DFT results

I substituting for Te (4-fold site) in Hf3PTe3 (space group P21/m) (1 in 12) was studied in DFT (PBEsol), where its density of electronic states g(E) within roughly 0.4 eV on either side of the Fermi level equals 0.392 states/eV per atom.

A neutral In interstitial in Co3In2O8 (space group C2/m) (26-atom cell) was studied in r2SCAN+rVV10 (remark: doubtful: a label or description may not fit the structure that was computed), where its density of electronic states g(E) within roughly 0.4 eV on either side of the Fermi level equals 0.261 states/eV per atom, its spin polarization near E_F equals -9.39 %, its total spin moment per cell equals 3 Bohr magnetons and its largest local spin magnetic moment μ_spin equals 1.609 Bohr magnetons.